Crystal, System, Method, Result
layered hexagonal (held flat) AlN with Zn on 16.7% of the cation sites and Hf on 16.7% of the cation sites, "clamped to the wurtzite phase's (0001) plane at +2% biaxial strain, one quasi-random Al32Zn8Hf8N48 cell", r²SCAN+rVV10, mean Bader charge of Al 2.52 e; mean Bader charge of Zn 1.12 e; mean Bader charge of Hf 2.33 e; mean Bader charge of N -2.25 e
monoclinic (P21/c) ZrO2 with Al on 6.25% of cation sites and Cl on 3.12% of anion sites, "stress-free, one quasi-random Zr30Al2O62Cl2 cell", r²SCAN+rVV10, mean Bader charge of Al 2.59 e; mean Bader charge of Zr 2.68 e; mean Bader charge of O -1.35 e; mean Bader charge of Cl -0.76 e
rock salt AlN with Mg on 6.25% of the cation sites and compensating vacancies on 2.08% of the N sites, "stress-free, one quasi-random Al45Mg3N47 cell", r²SCAN+rVV10, mean Bader charge of Al 2.54 e; mean Bader charge of Mg 1.71 e; mean Bader charge of N -2.54 e